Simulation summary

Calculations on the (0001) surface plane of Hf3Sb (P63/mmc) (slab thickness = 10.3 Å) with PET-MAD-S 1.6 (machine-learned potential) yield a surface energy of 1.55 J/m². Calculations on Sb2Ga2YN5 (I-4m2) with PET-OMAD-S (machine-learned potential) yield a volume of 15.1 Å³ per atom. Calculations on O substituting for N (next to 3 Hf and 3 Nb) in HfNbCrN3 (P3m1) (1 in 12) with GGA-PBE (remark: doubtful: the cells may differ in a second way, such as a distortion that only some of them made, so their differences needn't come from the stated change) yield a density of states within about 0.4 eV of the Fermi level of 0.357 states/eV per atom, a spin polarisation near the Fermi level of -8.53 %, a net spin moment of the cell of 8.833 μB and a largest spin moment on one atom of 2.104 μB. Calculations on the (110) surface plane of gamma''-FeN (slab thickness = 10.3 Å) with RPBE (remark: doubtful: it includes the strain energy of another functional's geometry) yield a surface energy of 1.32 J/m². Calculations on the (001) surface plane of orthorhombic PdGe (slab thickness = 9.5 Å) with GGA-PBE yield a mean distance to the nearest neighbour of 2.519 Å, a distance between the film's outermost nuclei of 8.484 Å and a shortest distance between two atoms of 2.491 Å. Calculations on the (010) surface plane of Fe5Ni (Cmmm) (slab thickness = 5.9 Å) with EAM (force field) yield a surface energy of 1.49 J/m². Calculations on the (110) surface plane of CoCuAl (F-43m) (slab thickness = 9.7 Å) with GGA-PBEsol (remark: doubtful: the run may have ended in a false, metastable or unconverged electronic or spin state) yield a net magnetic moment of 0.13 μB per atom. Calculations on GdFe2Sb2 (I4/mmm) with GGA-PBE yield a computed band gap of 0.00 eV.